## CHCHC(ads) → CCHC(ads) + H(ads) on Rh(111) at an O precoverage of 7.9 nm⁻², 1.01 nm² surface supercell
RPBE//rev-vdW-DF2 results
remark: not checked against measurements; the layer rearranges into a higher form than its reference, and a lower one may exist; the search may have missed a lower arrangement of the layer
ΔE_rxn (species adsorbed separately): 0.73 eV